Simulation summary

Formula  Symmetry  Theory  G [GPa]  Modulus of elasticity in tension [GPa]
kotulskite (PdTe)  P63/mmc  r2SCAN  20  56
ZrBeC  P63/mmc, #194  r2SCAN  206  469
TcAlSi  P4/nmm, #129  r2SCAN  168  396
RbTlIn2TeSe3  C2, #5  r2SCAN+rVV10  15  39